First-principles data

DFT (r2SCAN) predicts that an O atom (bonded to 3 In and 1 Ga; 2.76 Å from the defect) at interstitial H (charge -1; as a hydroxyl; nearest metals Zn at 2.4 Å, In at 2.6 Å, In at 3.0 Å, Ga at 3.2 Å and Ga at 3.2 Å) in InGaZnO<sub>4</sub> in a low-density amorphous state at 5.24 g/cm³ (remark: such values missed their lab check; a learned potential made the glass; metals trap two of the electrons, and in HSE06 such forms are almost never as stable as charge +1; includes a lasting rearrangement of the glass) has a quadrupole coupling C_Q of ¹⁷O of -3.12 MHz and a field-gradient asymmetry η of 0.62.

DFT (r2SCAN) predicts that an O atom (bonded to 1 In and 3 Zn; to 4 Zn without the defect; 3.60 Å from the defect) at an O vacancy (charge +2; the missing O was bonded to 1 In and 3 Zn; nearest metals In at 2.1 Å, Zn at 2.3 Å, Zn at 2.7 Å, Zn at 3.1 Å and Zn at 3.2 Å) in amorphous InZnO_x (In/Zn = 1/3) (remark: such values missed their lab check; a learned potential made the glass) has a quadrupole coupling C_Q of ¹⁷O of 3.80 MHz and a field-gradient asymmetry η of 0.30.

LAK on r2SCAN geometries gives an O atom (bonded to 3 In and 1 Zn; 2.75 Å from the defect) (the lower in coupling of 2 such) at an O vacancy holding one H (charge -1; as H on metal; the missing O was bonded to 2 In, 1 Ga and 1 Zn; nearest metals In at 1.8 Å, In at 1.9 Å, In at 2.7 Å, In at 3.3 Å and Ga at 3.6 Å) in amorphous In-Ga-Zn oxide (In:Ga:Zn = 5:1:3) (remark: such values missed their lab check; a learned potential made the glass; it may ionize in a larger cell; metals trap two of the electrons, and in HSE06 such forms are almost never as stable as charge +1) a quadrupole coupling C_Q of ¹⁷O of 0.76 MHz.

LAK on r2SCAN geometries predicts that an O atom (bonded to 1 Ga and 3 Zn; 3.68 Å from the defect) at an O vacancy holding two H (charge 0; as two H on metals; the missing O was bonded to 1 In, 1 Ga and 2 Zn; nearest metals In at 1.9 Å, Zn at 2.4 Å, Zn at 2.4 Å, Ga at 2.7 Å and Zn at 3.4 Å) in non-crystalline In–Ga–Zn oxide with [In]:[Ga]:[Zn] = 1:1:2 (remark: such values missed their lab check; a learned potential made the glass; includes a lasting rearrangement of the glass) has a quadrupole coupling C_Q of ¹⁷O of -2.11 MHz.